Q: What does r²SCAN give for the (101) surface of In3Sn3Sb2 [P-4m2]?
A: The specific surface energy is 0.55 J m-2.

Task: estimate the r²SCAN result for the (021) facet of Li₃Mn₃Sn₂ [#65].
Answer: specific surface energy 0.90 J m-2

Q: What does r2SCAN+rVV10 give for the (331) facet of ordered In₀.₈₇₅Al₀.₁₂₅Sb [#216] (remark: may be polar)?
A: The specific surface energy is 0.69 J m-2.

Task: estimate the r²SCAN result for the (102) facet of ThSn₂N [#129].
Answer: specific surface energy 0.71 J m-2

Task: estimate the r²SCAN result for the (20-21) facet of ordered Ge₀.₁₂₅Si₀.₈₇₅C [#186] (remark: may be polar).
Answer: specific surface energy 3.27 J m-2

Task: estimate the r²SCAN result for the (001) surface of MgCd2ZnSb4 [Pc].
Answer: specific surface energy 0.37 J m-2

Task: estimate the r²SCAN result for the (21-30) facet of Zr₆RuSi₂ [#189].
Answer: specific surface energy 1.85 J m-2

Task: estimate the r²SCAN result for the (20-1) facet of Nd₂CoGe₂ [#12].
Answer: specific surface energy 0.73 J m-2

Q: What does r²SCAN give for the (11-20) facet of Sn₆SiO₈ [#186]?
A: The specific surface energy is 0.31 J m-2.

Q: What does r2SCAN+rVV10 give for the (301) facet of tetragonal zircon BiVO₄ [#141]?
A: The specific surface energy is 0.61 J m-2.

Q: What does r2SCAN+U give for the (311) facet of Cu₂O₃ [#43] (remark: may be polar)?
A: The specific surface energy is 0.87 J m-2.

Task: estimate the r²SCAN result for the (110) facet of beta-SiB₃.
Answer: specific surface energy 2.04 J m-2

Task: estimate the r²SCAN result for the (201) facet of PtSbAs [#198].
Answer: specific surface energy 1.31 J m-2

Task: estimate the r²SCAN result for the (21-30) facet of NiAs-type PtSb [#194].
Answer: specific surface energy 0.72 J m-2

Task: estimate the r²SCAN result for the (332) surface of Mo2Si [I4/mcm].
Answer: specific surface energy 2.55 J m-2

Q: What does r²SCAN give for the (101) facet of Nb₂V₂C₃ [#12]?
A: The specific surface energy is 2.28 J m-2.

Q: What does r²SCAN give for the (11-1) surface of Cs3AlO3 [C2/m]?
A: The specific surface energy is 0.21 J m-2.

Task: estimate the r²SCAN result for the (110) surface of ScTiSbO6 [P42nm].
Answer: specific surface energy 0.97 J m-2

Task: estimate the r2SCAN+rVV10 result for the (1-11) facet of SiPF₇ [#1].
Answer: specific surface energy 0.12 J m-2

Task: estimate the r²SCAN result for the (331) facet of L21 Co₂MnAl.
Answer: specific surface energy 2.55 J m-2

Task: estimate the r2SCAN+rVV10 result for the (100) facet of NaAu₄Ga₂ [#14].
Answer: specific surface energy 0.93 J m-2

Task: estimate the r2SCAN+rVV10 result for the (210) surface of Cs2SnTe4 [Pnma].
Answer: specific surface energy 0.32 J m-2

Q: What does r²SCAN give for the (11-21) facet of Li₈Sb [#164]?
A: The specific surface energy is 0.60 J m-2.

Q: What does r2SCAN+rVV10 give for the (110) surface of RbRu(CN)3 [Fm-3m]?
A: The specific surface energy is 1.03 J m-2.

Task: estimate the r²SCAN result for the (10-11) facet of Y₂ThGe₄Si₈O₄ [#166] (remark: perhaps lowered by a distortion).
Answer: specific surface energy 1.37 J m-2

Q: What does r2SCAN+rVV10 give for the (21-30) facet of SnO [#159]?
A: The specific surface energy is 0.45 J m-2.

Q: What does r2SCAN+rVV10 give for the (100) surface of DyS2 [P21/c]?
A: The specific surface energy is 0.81 J m-2.

Q: What does r²SCAN give for the (20-21) surface of Ta2Ni3Si [P63/mmc]?
A: The specific surface energy is 2.70 J m-2.

Q: What does r²SCAN give for the (100) facet of TaMo₈Fe [#83]?
A: The specific surface energy is 3.10 J m-2.

Q: What does r2SCAN+rVV10 give for the (20-21) facet of Mo₅Ru [#164]?
A: The specific surface energy is 3.30 J m-2.

Q: What does GGA-PBEsol give for the (101) facet of LiRhCuSb [#129]?
A: The specific surface energy is 1.01 J m-2.

Q: What does r²SCAN give for the (10-3) surface of ZnGaGeN3 [P21] (remark: may be polar)?
A: The specific surface energy is 1.80 J m-2.